Simulation summary

crystal; symmetry; system; theory; result
ScPd2Sn0.25Al0.75; No. 225; random alloy; r2SCAN; ΔH_f -0.95 eV/atom
C15H10Cl2O; No. 2; missing Cl atom, 2i site at (0.07, 0.94, 0.11); DD-RSH-CAM; "trap level E_t − E_v (+1/0) 0.06 eV; trap depth E_c − E_t (+1/0) 4.14 eV"